Ba₂IrO₅ (Pnma, no. 62), temperature: 600; DFT (r2SCAN); four-phonon contribution to the total scattering rate of heat-carrying phonons at 600 K (BTE, r2SCAN) 18.0 %; phonon mean free path at 50% cumulative lattice thermal conductivity at 600 K (BTE, r2SCAN) 6.8 nm